DFT results

r²SCAN predicts that Heusler Co2NbAl has an imaginary part of the interband dielectric function at 0.5 eV of 16, an imaginary part of the interband dielectric function at 0.75 eV of 16, an imaginary part of the interband dielectric function at 1 eV of 15, an imaginary part of the interband dielectric function at 1.25 eV of 13, an imaginary part of the interband dielectric function at 1.5 eV of 10 and an imaginary part of the interband dielectric function at 2 eV of 14.